Computed values

compound & symmetry & case & theory & remark & result \\
\hline
Y2ScGa9 & P4/mmm & neutral Y interstitial, 24-atom cell, from the pure elements & HSE06 & doubtful: it includes the strain energy of another functional's geometry & formation energy 1.90 eV \\
orthorhombic TaRhP & #62 & - & PET-MAD-S 1.6 (machine-learned potential) & - & volume 14.2 Å³/atom \\
orthorhombic Hf3NbC4 & #65 & - & r2SCAN+SOC & - & density of states within about 0.4 eV of the Fermi level 0.213 states/eV per atom \\
SnAsS & P-1 & - & PBE0-1/3 & - & calculated band gap 2.40 eV \\